Q: What does ωB97M-V//ωB97X-D3(BJ) give for gaseous CoF (name: cobalt monofluoride) (remark: a ground state's spin is unsure; spin-contaminated)?
A: The cation energy change on optimisation from the neutral molecule's geometry is -0.07 eV and the energy of the optimised anion relative to the vertically formed anion is -0.05 eV.

Q: What does RPBE//rev-vdW-DF2 give for OCHC(O)O(a) → CHC(O)O(a) + O(a) on the Cu(111) facet?
A: The Ea from the adsorbed reactant is 2.32 eV.

Task: estimate the transition-state theory with Eckart tunneling on PBE0-D3(BJ)//ωB97X-D3(BJ) result for the gas-phase protolysis TaF5 + CH3CH(CH3)OH → Ta(CH3CH(CH3)O)F4 + HF (remark: the same calculation in ωB97M-V missed its lab check on rates; overstated, as the saddle lies below the reactants).
Answer: log10 rate constant (cm3 molecule-1 s-1, 100 °C, high-P limit) -13.3, log10 rate constant (cm3 molecule-1 s-1, 200 °C, high-P limit) -13.7, log10 rate constant (cm3 molecule-1 s-1, 300 °C, high-P limit) -13.9 and log10 rate constant (cm3 molecule-1 s-1, 400 °C, high-P limit) -14.1

Task: estimate the optB88-vdW//r2SCAN+rVV10 result for the reaction SiH2(NEt2)2 → SiH(NEt2)2* + H* (SiH2(NEt2)2 = bis(diethylamino)silane) on pristine W(110) (1.13 nm² cell) (remark: r2SCAN+rVV10 missed its lab check on barriers; crowded by its periodic images).
Answer: surface reaction barrier starting from the adsorbed state 0.11 eV

Task: estimate the one-shot HSE06 on r2SCAN+rVV10 orbitals and geometries result for a free-standing (100) film of 6 cation layers cut from non-polar orthorhombic (Pbcn) Hf0.5Zr0.5O2 (indexed on a 4.9 × 5.7 × 5.2 Å cell, Hf and Zr in alternate planes, at -3% biaxial strain, bare) (remark: not checked against measurements; the film left that phase as it relaxed, and what it became depends on the search).
Answer: (E_slab − N·E_bulk)/(2A), with E_bulk at the same strain as the slab 1.405 J/m² and energy with respect to strain-free monoclinic bulk (P21/c) 538.3 meV per cation

Q: What does DFT (PBEsol) give for Al substituting for Ti in a stack of amorphous HfO2 sandwiched between TiN(111) electrodes, with 5.2 nm⁻² of excess O (in the electrode's outer plane at interface 1, at a site bonded to 3 N + 3 O, 8.6×10¹³ per cm²) (remark: one site in one model; not checked against measurements)?
A: The formation energy with EF pinned to the electrode's Fermi level, against fcc Al and hcp Ti is 1.44 eV.

Task: estimate the harmonic transition-state theory on optB88-vdW//rev-vdW-DF2 result for CH2CHCHC* → CHCHCHC* + H* on Si-terminated TiSi(210) (b < c < a) (remark: the same calculation in rev-vdW-DF2 missed its lab check on barriers).
Answer: log10 of the forward rate coefficient in s⁻¹ at 200 °C 4.8, log10 of the forward rate coefficient in s⁻¹ at 300 °C 6.2, log10 of the forward rate coefficient in s⁻¹ at 400 °C 7.2 and log10 of the backward rate constant in site⁻¹ s⁻¹ at 300 °C and unit coverages 3.3

Task: estimate the r2SCAN meta-GGA result for ZnO:F (P6₃mc) with [F] = 5.9×10²⁰ cm⁻³ (1.39% of O sites) (periodic array of neutral dopants, at the undoped r2SCAN lattice, no spin-orbit coupling) (remark: not checked against measurements).
Answer: rigid-band EF − E_CBM of the pure host at equal electron concentration 0.869 eV and Fermi-level DOS of the undoped crystal in the rigid-band approximation (RBA) at the same electron density n 1.4e+21 per eV per cm³

Task: estimate the CCSD(T)//ωB97X-D3(BJ) result for the gas-phase dissociative ionization e⁻ + GeMeI → GeMe + I⁺ + 2 e⁻ (remark: not checked against measurements).
Answer: Eth (thermochemical, 0 K) 13.08 eV

Task: estimate the r2SCAN+rVV10 result for the reaction Ni(CO)4 → Ni(CO)3* + CO* (dissociative adsorption) on pristine Ru(0001) surface (1.01 nm² cell) (remark: this method missed its lab check on barriers; a higher saddle may lie on the way; a lower path may exist; other bonds change too).
Answer: ΔE‡ (from the start of the path) 0.02 eV, apparent activation energy (TS relative to the separated reactants) -4.22 eV and ΔE‡_rev 0.02 eV

Q: What does B2GP-PLYP-D3(BJ)//ωB97X-D3(BJ) give for the gas-phase dissociative electron attachment e⁻ + GeCl2(NCMe) → GeCl(NCMe)⁻ (as loosely held pieces) + Cl (NCMe: acetonitrile) (remark: not checked against measurements)?
A: The Eth (thermochemical, 0 K) is 2.80 eV.

Q: What does r2SCAN with semicore states give for an O atom (bonded to 3 In and 1 Ga at 1.89 to 2.46 Å) in amorphous In-Ga-Zn oxide (In:Ga:Zn = 2:2:1) (defect-free, quenched sample 4) (remark: such values missed their lab check; a learned potential made the glass)?
A: The ¹⁷O NMR quadrupolar coupling parameter C_Q is 3.20 MHz.

Q: What does r2SCAN-D4//ωB97X-D3(BJ) give for the reactant complex of the gas-phase abstraction Nb((CH3)3CN)(N(CH3)2)3 + H → Nb(CH3C(CH2)(CH3)N)(N(CH3)2)3 + H2 (doublet) (remark: not checked against measurements)?
A: The ΔH_298 with respect to the isolated reactants is -55.9 kJ mol⁻¹.

Task: estimate the unimolecular rate theory on ωB97M(2)//PBE0-D3(BJ) result for gaseous SiH2(CH3)2 (10 Pa in 100 Pa of N2) (remark: the same calculation in ωB97M-V missed its lab check on main-group rates; faster routes may be missing).
Answer: decadic logarithm of the overall unimolecular decomposition rate by single-step reactions, in s⁻¹, at 100 °C -26.3, decadic logarithm of the overall unimolecular decomposition rate by single-step reactions, in s⁻¹, at 200 °C -17.8, decadic logarithm of the overall unimolecular decomposition rate by single-step reactions, in s⁻¹, at 300 °C -12.3, decadic logarithm of the overall unimolecular decomposition rate by single-step reactions, in s⁻¹, at 400 °C -8.5 and temperature at which the total single-step unimolecular decomposition rate constant reaches 0.01 s⁻¹ 665 °C

Task: estimate the r2SCAN molecular dynamics result for the recoil ejection of O from the surface of α-cristobalite SiO2(101) with 4.9 single silanols per nm² (kick along the outward normal to the O atom, which has 2 O-Si bonds to the surface and lies 1.50 Å below the highest atom, 1.63 nm² cell at 0 K, one trajectory after a recoil of 12.07 eV).
Answer: upward displacement of the O atom at 4.57 fs 0.54 Å, upward displacement of the O atom at 9.87 fs 1.07 Å, upward displacement of the O atom at 15.67 fs 1.50 Å, upward displacement of the O atom at 26.07 fs 2.05 Å, upward displacement of the O atom at 38.07 fs 2.54 Å and upward displacement of the O atom at 53.07 fs 3.00 Å

Q: What does rev-vdW-DF2 on r2SCAN+rVV10 geometries give for free-standing defect-free h-BN monolayer with one Na adatom, at 4% biaxial tensile strain (remark: not checked against measurements)?
A: The Eb for penetration through the sheet, from the landing site is 8.40 eV.